Calculated properties

Compound	Space group	Theory	Result
SrCuP₂O₇	P2₁/c, monoclinic	r2SCAN meta-GGA	mean Bader charge (Sr) 1.72 e; mean Bader charge (Cu) 1.29 e; mean Bader charge (P) 3.87 e; mean Bader charge (O) -1.54 e
Zr₂CuAl₃	R3̄m, rhombohedral	r2SCAN meta-GGA	mean Bader charge (Zr) 1.05 e; mean Bader charge (Cu) -1.63 e; mean Bader charge (Al) -0.16 e
YbCu₄Ga₈	I4/mmm, tetragonal	r2SCAN meta-GGA	mean Bader charge (Yb) 1.35 e; mean Bader charge (Cu) -0.23 e; mean Bader charge (Ga) -0.05 e
LaMnS₃	Pnma, orthorhombic	r2SCAN meta-GGA	mean Bader charge (La) 1.92 e; mean Bader charge (Mn) 1.33 e; mean Bader charge (S) -1.08 e
Y(SeO3)F	P-1	r2SCAN meta-GGA	mean Bader charge (Y) 2.36 e; mean Bader charge (Se) 2.11 e; mean Bader charge (O) -1.22 e; mean Bader charge (F) -0.82 e
Rb₂CaCe₂S₆	C2/m, monoclinic	r2SCAN+rVV10	mean Bader charge (Rb) 0.82 e; mean Bader charge (Ca) 1.52 e; mean Bader charge (Ce) 1.97 e; mean Bader charge (S) -1.19 e
Sr3CaSb2O9	P21/c	r2SCAN meta-GGA	mean Bader charge (Sr) 1.63 e; mean Bader charge (Ca) 1.57 e; mean Bader charge (Sb) 3.01 e; mean Bader charge (O) -1.39 e
Ca₂NiPt₃Ge₄	P4̄m2, tetragonal	r2SCAN meta-GGA	mean Bader charge (Ca) 1.45 e; mean Bader charge (Ni) -0.15 e; mean Bader charge (Pt) -1.23 e; mean Bader charge (Ge) 0.24 e
Sr₃Al₂MoO₉	P3̄m1, trigonal	r2SCAN meta-GGA	mean Bader charge (Sr) 1.62 e; mean Bader charge (Al) 2.60 e; mean Bader charge (Mo) 2.83 e; mean Bader charge (O) -1.43 e
ordered AgTa₀.₅Nb₀.₅O₃	P4/mmm, tetragonal	r2SCAN meta-GGA	mean Bader charge (Ag) 0.73 e; mean Bader charge (Ta) 3.07 e; mean Bader charge (Nb) 2.93 e; mean Bader charge (O) -1.24 e
YAu₂Ga₂	I4/mmm, tetragonal	r2SCAN meta-GGA	mean Bader charge (Y) 1.86 e; mean Bader charge (Au) -1.31 e; mean Bader charge (Ga) 0.38 e
TaAgAu2	P4/mmm	r2SCAN meta-GGA	mean Bader charge (Ta) 1.20 e; mean Bader charge (Ag) 0.12 e; mean Bader charge (Au) -0.66 e